| Crystal | Space group | Case | Method | Remark | Result | observed |
|---|---|---|---|---|---|---|
| CuVOSe | #25 | - | PBEsol | - | density of states within about 0.2 eV of the Fermi level 0.559 states/eV per atom; mean Fermi velocity 2.877 10⁵ m/s; spin polarisation near the Fermi level 61.38 %; largest spin moment on one atom 1.657 μB | - |
| CsCl-type NiAl | - | +3% shear strain between [110] and [001] | PBEsol | - | density of states within about 0.2 eV of the Fermi level 0.412 states/eV per atom; mean Fermi velocity 7.326 10⁵ m/s; energy relative to the unstrained cell 4.145 meV/atom; shear stress 3.796 GPa | - |
| TiWSi4 | #38 | +2% uniaxial strain along [100] | PET-MAD-S 1.6 (machine-learned potential) | - | energy relative to the unstrained cell 2.188 meV/atom; uniaxial stress, positive in tension 2.232 GPa | - |
| CaGaSiH | #156 | - | GW (G₀W₀@PBE) | - | calculated band gap 0.8 eV | - |
| MnNi2Cu | #65 | +1% uniaxial strain along [100] | PET-OMat-S (machine-learned potential) | doubtful: it relaxed to a cell whose proportions differ from the given one's by over 8% | volume 12 Å³ per atom | - |
| ordered Sn0.25Si0.75O2 | #65 | - | PBEsol | - | mean electron effective mass 0.35 electron masses | - |
| PbBi2Te4 | #119 | - | SevenNet-0 (machine-learned potential) | - | formation energy -0.2 eV per atom | PbBi2Te4 (R-3m): formation enthalpy = -168.5 kJ/mol (298 K) |
| PtSi | #62 | on the lattice of NiSi | RPBE | - | density of states within about 0.2 eV of the Fermi level 0.202 states/eV per atom | - |